Simulation summary

Task: estimate the HSE06 result for In on Al's site in alpha-Al2O3 in R-3c (net spin 0 μB at charge 0 and 1 μB at charge -1) (remark: one charge is never the lowest (negative U); such energies were too low in their lab check).
Answer: vertical photoionization energy (electron release from charge -1) 2.27 eV and vertical emission energy if radiative (hole capture at charge -1) 5.85 eV

Q: What does HISS give for Mn<sub>Ti</sub> in antiferrodistortive strontium titanium trioxide (total magnetic moment 4 μB for q = -1 and 5 μB for q = -2) (remark: depends on the cell's size; may include a distortion of the host itself; such values missed their lab check)?
A: The vertical photoionization energy (electron release from charge -2) is 2.48 eV and the vertical emission energy if radiative (hole capture at charge -2) is 1.58 eV.